[HSE06 hybrid DFT] InGaZnO4 (P2/m), Li_Zn–Zn_Ga center, Ga and Zn ordered in rows, charge +1, spin 3/2, about C1 symmetry, nucleus: Li with 5 O at 1.91 to 2.31 Å, part of the defect, 1.97 Å from the atom with the most spin: A(⁷Li) principal value (smallest in magnitude) = -0.12 MHz, intermediate-magnitude principal value of the ⁷Li hyperfine tensor = -2.72 MHz, largest-magnitude principal value of the ⁷Li hyperfine tensor = -3.78 MHz
[HSE06 hybrid DFT] wurtzite AlN (P63mc), Li on Al's site next to O on N's site, charge +1, spin 1, about Cs symmetry, nucleus: Li with 1 O at 1.94 Å and 3 N at 1.98 to 2.17 Å, part of the defect, 2.17 Å from the atom with the most spin: A(⁷Li) principal value (smallest in magnitude) = -0.69 MHz, intermediate-magnitude principal value of the ⁷Li hyperfine tensor = 1.74 MHz, largest-magnitude principal value of the ⁷Li hyperfine tensor = -4.65 MHz